First-principles data

* RhAl intermetallic (No. 221), solute Cd atoms, element-rich limits at μ_i = μ_i(pure element) or where a vacancy formation energy reaches zero, other compounds neglected: optB86b-vdW on r²SCAN geometries (remark: the same calculation in r2SCAN missed its lab check) equilibrium activation energy for diffusion by the Al vacancy mechanism, relative to its most stable site (Rh-rich limit) 2.10 eV, equilibrium activation energy for diffusion by the Al vacancy mechanism, relative to its most stable site (Al-rich limit) 3.83 eV